Simulation summary

r2SCAN+rVV10 gives tetragonal SrSmAlO4 (#107) an average electron effective mass of 0.55 mₑ. r2SCAN, without spin-orbit coupling, over all directions gives Zn3BeSe4 (I-42m) an average electron effective mass of 0.17 mₑ. r2SCAN+rVV10, without spin-orbit coupling, over all directions predicts that triclinic Cd2P2O7 (#2) has an average electron effective mass of 0.43 mₑ. HSE06 with spin-orbit coupling where it matters, over all directions gives rhombohedral Tl6WO12 (#148) an average electron effective mass of 0.19 mₑ. HSE06 with spin-orbit coupling where it matters, over all directions predicts that Zn2TaN3 (Cmc21) has an average electron effective mass of 0.79 mₑ. r2SCAN+rVV10 predicts that olivine-type LiScSiO4 has an average electron effective mass of 3.47 mₑ. r2SCAN, without spin-orbit coupling, over all directions gives orthorhombic Ba2CdO3 (#71) an average electron effective mass of 0.65 mₑ. HSE06 with spin-orbit coupling where it matters, over all directions gives monoclinic SrAuO2 (#12) an average electron effective mass of 0.58 mₑ.